DFT results

compound  method  remark  binding energy at the global-minimum site with respect to the free atom, positive if bound [eV]  saddle-point energy for permeation relative to the free atom [eV]  ΔE at the most stable site vs. bulk Pb [eV]  ETS for penetration vs. bulk Pb [eV]  ΔE at the most stable site, relative to an adatom on the defect-free sheet [eV]  ΔETS for passing through the sheet (ref. adatom on pristine sheet) [eV]
one Pb atom on free-standing graphene with a 555-777 divacancy  r2SCAN+rVV10  this method missed its lab check  2.19  6.37  0.92  9.47  -1.71  6.84